First-principles data

Ba<sub>3</sub>ZrHf<sub>2</sub>O<sub>9</sub> [P4/mmm, #123] | SevenNet-0 (machine-learned potential) | bulk modulus 159 GPa
antifluorite magnesium plumbide | DFT (PBEsol) | bulk modulus 39 GPa [experiment: bulk modulus 38.6 GPa]
rocksalt lead selenide [Fm-3m, #225] | rSCAN | bulk modulus 52 GPa [experiment: bulk modulus 54.1 GPa (298 K)]
ordered Mg0.25Hg0.75Se0.125S0.125Te0.75 [R3m, #160] | PET-OMat-S (machine-learned potential) | bulk modulus 34 GPa
W [Im-3m] | DFT (PBEsol) | bulk modulus 324 GPa [experiment: bulk modulus 308 GPa (bcc)]
Au (gold) | DFT-LDA | bulk modulus 196 GPa [experiment: bulk modulus 180 GPa (fcc)]
MoZrN<sub>2</sub> [P4/mmm, #123], on the lattice of HfZrN2 | PET-OMat-S (machine-learned potential) | bulk modulus 187 GPa
InVSe<sub>4</sub> [P2<sub>1</sub>/c, #14] | MACE-MPA-0 (machine-learned potential) | bulk modulus 59 GPa
ordered Cd<sub>0.5</sub>Hg<sub>0.5</sub>Te [P3m1, #156] | DFT (PBEsol) | bulk modulus 41 GPa
BaSr<sub>2</sub>O<sub>3</sub> [P-3m1, #164] | rigid-ion Morse (force field) | bulk modulus 69 GPa
ZrNbCu<sub>2</sub> [Pmma, #51] | PET-OMat-S (machine-learned potential) | bulk modulus 132 GPa
Ag2TiMoO6 [P4/mmm, No. 123] | DFT (PBE) | bulk modulus 178 GPa
rocksalt yttrium arsenide [Fm-3m, #225] | DFT (PBE) | bulk modulus 77 GPa
Fe<sub>2</sub>CoPd [P-6m2, #187] | EAM (force field) | bulk modulus 155 GPa
TiN (titanium nitride) | DFT (PBE) | bulk modulus 279 GPa [experiment: bulk modulus 277 GPa]
CsKMgSe<sub>2</sub> [P-4m2, #115] | DFT (PBEsol) | bulk modulus 25 GPa